Calculated properties

1. fcc Ir Σ3(111)[1-10] symmetrical tilt grain boundary with Ru solute, one solute per 0.77 nm² of boundary area: r²SCAN (remark: not checked against measurements) surface segregation energy from a substitutional site in bulk Ir, solute left at its as-cleaved site (negative if bound) 0.28 eV
2. Ni at the coincidence interface of Ir(111) with Ta-terminated WC-type TaN(0001), one solute atom per 1.02 nm², matched at 16:13 surface cells, rotated by 13.9°, TaN strained by 2.7% and 2.7%: r²SCAN (remark: not checked against measurements; an idealized interface, with no sites tried inside the TaN; the host has moments that may be an artifact; the conductor would break within itself first) ΔE_seg^s, bulk Ir substitutional site → Ir fracture surface (negative if segregation is favored) -0.27 eV
3. Ag at the coincidence interface of Ir(111) with β-Si3N4(0001), one solute atom per 1.60 nm², matched at 25:3 surface cells, rotated by 30°, Si3N4 strained by 3.2% and 3.2%: r²SCAN (remark: not checked against measurements; an idealized interface, with no sites tried inside the Si3N4; the fracture surfaces are metastable) ΔE_seg^s, bulk Ir substitutional site → Ir fracture surface (negative if segregation is favored) -1.47 eV